DFT results

[PBEsol] zinc-blende titanium monocarbide, neutral vacant Ti site, calculated in a cell of 54 atoms: theoretical highest occupied to lowest unoccupied eigenvalue gap = 0.000 eV
[r2SCAN] MgIrGe (P-62m, no. 189), In-on-Ge substitution (next to 3 Ir and 6 Mg), substitution level 1/9: substitution energy E_sub = 1.14 eV